cubic BAs, Ti$_\text{B}$, charge -1, 2 unpaired electrons, Ti relaxed off the site, like an interstitial beside a vacancy
functional: PBEsol
remark: from a small supercell, whose images affect the defect strongly; sensitive to a small gap between the defect's levels
smallest eigenvalue of the on-site force-constant matrix of Ti: 19.2 eV/Å²
Ti self-force constant in the principal direction of intermediate stiffness: 22.0 eV/Å²
maximum principal value of the onsite force-constant tensor Φ$_{ii}$ of the titanium atom: 22.0 eV/Å²